Simulation summary

compound, symmetry, functional, remark, E_f [eV/atom]
SnHg3S4, P-43m, DFT-LDA, -, -0.25
Ag2ZnSiSSe3, Cm, BEEF-vdW, -, -0.39
BSH, P2_1/m, r2SCAN+D3(BJ), -, -0.31
TaPtS3Se, P3m1, MS0, doubtful: it includes the strain energy of another functional's geometry, -0.61
Sc6Si2GeSe3, C2/m, PET-OMat-S (machine-learned potential), -, -1.19
Ga2In2S3Te, Cm, SCAN+rVV10, -, -0.60
SnZrBr8, P2, r2SCAN+D3(BJ), -, -1.37
Rh2Re, Cmcm, SevenNet-0 (machine-learned potential), -, -0.10